Compound & Symmetry & System & Functional & Result & experimental value \\
\hline
AlB2-type HfB$_2$ & P6/mmm & - & rev-vdW-DF2 & electronic density of states near the Fermi level (within about 0.4 eV) 0.097 states/eV per atom & - \\
Hf$_2$ZrNbN$_4$ (hafnium zirconium niobium nitride) & P4/mmm & neutral hafnium vacancy, 32-atom supercell & optPBE-vdW & electronic density of states near the Fermi level (within about 0.4 eV) 0.372 states/eV per atom & - \\
Y2Ni4GeAs3 & P-4m2 & Co substituting for As (5-fold site), 16.7% Co & DFT (LDA) & electronic density of states near the Fermi level (within about 0.4 eV) 0.693 states/eV per atom; spin polarization near the Fermi level -17.67 %; net μ$_{spin}$ per cell 2.276 μ_B; maximum spin magnetic moment on a single atom 1.426 μ_B & - \\
Pt-In compound PtIn$_5$ & Fmmm & zinc substituting for indium (site 2 of 3), on 1 of 20 sublattice sites & OFR2 & electronic density of states near the Fermi level (within about 0.4 eV) 0.271 states/eV per atom & - \\
BaAg$_2$InSe$_4$ (barium silver indium selenide) & I-42m & neutral indium vacancy, 32-atom supercell & HSE12s & electronic density of states near the Fermi level (within about 0.4 eV) 0.318 states/eV per atom & - \\
HfTiNi & Pnma & - & DFT-r2SCAN & electronic density of states near the Fermi level (within about 0.4 eV) 0.822 states/eV per atom & - \\
Pd-Ni-Ga-Al compound PdNi$_3$Ga$_3$Al & R3 & neutral gallium-on-palladium antisite defect, 32-atom supercell & DFT (LDA) & electronic density of states near the Fermi level (within about 0.4 eV) 0.241 states/eV per atom & - \\
Rh-Pt-Cu-Al compound RhPt$_2$CuAl$_8$ & P422 & - & BEEF-vdW & electronic density of states near the Fermi level (within about 0.4 eV) 0.411 states/eV per atom & - \\
Cu3Au-type VPt$_3$ & - & - & DFT-r2SCAN & electronic density of states near the Fermi level (within about 0.4 eV) 0.871 states/eV per atom; spin polarization near the Fermi level 62.06 %; maximum spin magnetic moment on a single atom 1.718 μ_B & VPt3 (phase not stated): ordered moment 1 μB (for V, 1.7 K, atomically ordered) \\
Al$_2$B$_5$N$_5$As$_2$ & R3m & phosphorus substituting for nitrogen (site 4 of 5), with 5% phosphorus & mBEEF & electronic density of states near the Fermi level (within about 0.4 eV) 0.071 states/eV per atom & - \\
NiAl$_2$O$_4$ (nickel aluminum oxide) & I4$_1$/amd & hydrogen substituting for oxygen, on 1 of 16 sublattice sites & DFT-PBEsol & electronic density of states near the Fermi level (within about 0.4 eV) 0.382 states/eV per atom; spin polarization near the Fermi level -99.75 %; net μ$_{spin}$ per cell 7 μ_B; maximum spin magnetic moment on a single atom 1.501 μ_B & - \\
A15 Nb$_3$Sn & Pm-3n & titanium substituting for tin, on 1 of 8 sublattice sites & r2SCAN+D3(BJ) & electronic density of states near the Fermi level (within about 0.4 eV) 1.017 states/eV per atom & - \\